Computed values

[DD-PBE0 on HSE06 geometries] elemental silicon (Si), defect pair of C at an interstitial site and substitutional C, charge -1, spin 1/2, about C2v symmetry, nucleus: Si with 4 Si at 2.34 to 2.36 Å, 3.43 Å from the atom with the most spin, mean of 4 alike (remark: the isotropic part lacks core polarization): ²⁹Si a_iso = -30.8 MHz, anisotropic ²⁹Si hyperfine constant b (A∥ = a + 2b) = -3.24 MHz
[r2SCAN-D4//ωB97X-D3(BJ)] gas-phase dissociative electron attachment e⁻ + HfMeCl3 → HfMeCl2 + Cl⁻ (remark: not checked against measurements): thermodynamic energy threshold E_thr at 0 K = 1.86 eV
[B3LYP-D4/C-PCM] second intermediate in the aqueous cleavage of the Ge-H bond of GeH(SiH3)(OH)-H (a cluster model of SiGe) by F⁻, 3 further explicit waters, etchant at 1 mol/L, associative path; at this point: with the bond broken and a new group on the center: distance between the central Ge and the leaving H = 3.493 Å, internuclear separation R(Ge–F) of the new bond = 1.831 Å, entering group–reaction centre–leaving group bond angle = 101 °
[HSE06 on r2SCAN+rVV10 geometries] 180° domain wall on (110) in polar orthorhombic (Pca21) Hf₀.₅Zr₀.₅O₂, with the tetragonal pattern kept and the polar layers in register, cations ordered in planes that alternate along a (remark: not checked against measurements): computed energy gap (of a single domain, on the supercell's k-mesh) = 5.75 eV, computed energy gap (with the walls, on the supercell's k-mesh) = 5.72 eV, valence band maximum relative to that of a single domain = 0.05 eV, conduction band edge relative to a single domain's = 0.02 eV
[r2SCAN+rVV10] TiCl₄ on rutile-phase SnO₂(110) bearing 4.7 singly coordinated OH and 4.7 bridging OH per nm², molecular adsorption, coverage 0.78 nm⁻² (remark: not checked against measurements; depends on the slab's thickness): energy of adsorption, negative when adsorption is favorable = -1.03 eV
[r2SCAN+rVV10] (Li, V) co-doped layered hexagonal AlN with 16.7% Li and 16.7% V on the cation sites, layers held flat, fully relaxed, single Al₃₂Li₈V₈N₄₈ SQS (remark: an electronic state is unsure): average AIM (Bader) charge of Al = 2.52 e, average AIM (Bader) charge of Li = 0.87 e, average AIM (Bader) charge of V = 1.98 e, average AIM (Bader) charge of N = -2.16 e
[PBEsol ΔSCF on r2SCAN geometries] α-quartz silicon dioxide, defect pair of F incorporated on the O sublattice and C incorporated on the Si sublattice, charge +1, atom: O with 1 C at 1.28 Å and 1 Si at 1.71 Å, 1.3 Å from the defect (remark: such values missed their lab check): O 1s core-level binding energy shift from the defect-free crystal = 2.78 eV
[scalar-relativistic ωB97M-V] an isolated pair of neutral Kr and Pt atoms, lowest electronic state found, head-on collision, by centre-of-mass energy (remark: not checked against measurements): closest-approach distance at 300 eV = 0.945 Å, closest-approach distance at 1000 eV = 0.701 Å, closest-approach distance at 3000 eV = 0.514 Å
[transition-state theory on rev-vdW-DF2//r2SCAN+rVV10] hydroxylated monoclinic-phase HfO₂ (001), bridging OH site density 7.6 per nm², reaction O-H* + Si2Cl6 → O-Si(SiCl3)Cl2* + HCl (first ligand exchange; SiCl3 = trichlorosilyl), surface cell area 1.06 nm² (remark: r2SCAN+rVV10 missed its lab check on barriers; a higher saddle may lie on the way; a lower path may exist): log10 of the reaction rate per free site in s⁻¹ from the gas at 1 Torr and 400 °C = -0.1, common logarithm of the rate constant in s⁻¹ for the adsorbed reactant to cross the barrier at 100 °C = -9.1, common logarithm of the rate constant in s⁻¹ for the adsorbed reactant to cross the barrier at 200 °C = -4.3, common logarithm of the rate constant in s⁻¹ for the adsorbed reactant to cross the barrier at 300 °C = -1.3, common logarithm of the rate constant in s⁻¹ for the adsorbed reactant to cross the barrier at 400 °C = 0.9
[transition-state theory on RPBE//r2SCAN+rVV10] clean Ge(001)-2×1, reaction BH3(g) → BH2* + H* (dissociative adsorption; BH2 goes to the Ge atom and H to the Si atom) at the two atoms of one dimer (bare Ge and bare Si), 2.56 nm² cell (remark: r2SCAN+rVV10 missed its lab check on barriers): common logarithm of the rate constant in s⁻¹ for the adsorbed reactant to cross the barrier at 300 °C = 12.1
[r2SCAN-D4/SMD//B3LYP-D4 with no outer waters] solution-phase equilibrium HPO₄²⁻ + [Mn(H₂O)₆]²⁺ ⇌ [Mn(HPO₄)(H₂O)₅]⁰ + H₂O (solvent: water), ligand, in any protonation state: phosphate (remark: the same calculation in ωB97M-V/SMD missed its lab check; the method's mean absolute error on like measurements is 8.8 log units): log K for binding at 25 °C = 13.2
[PBEsol] w-GaN:B with B at 4.17% of cation sites, (0001) film, εxx = εyy = -1%, single SQS cell (Ga₄₆B₂N₄₈), lowest unconstrained switching pathway found, 48 f.u. switched (remark: not checked against measurements): barrier height for polarization switching = 113.3 meV per formula unit